crystal	system	functional	remark	d_min(Ir–Ir) [Å]	largest bonded Ir–Ir distance [Å]	surface–adsorbate Ir–Cl bond length [Å]
uncovered (111) face of iridium	surface Ir atom (bonded to 9 Ir, and to Cl of the adsorbate; 0.1 Å above the adsorbate-free surface's top heavy atom; one of 2 alike) beside intact adsorbed MoOCl4, surface coverage 0.98 nm⁻²	r2SCAN+rVV10	partly dissociated, with a bond stretched by over 18%; at best metastable, as a reacted form is lower	2.68	2.79	2.38